Simulation summary

Ce2O3S [Pn-3m, cubic] by SevenNet-0 (machine-learned potential) (remark: doubtful: the cell and its end members may not have kept one structure) -> energy of mixing from CeO2 and CeS2 in the Fm-3m structure 355.7 meV/atom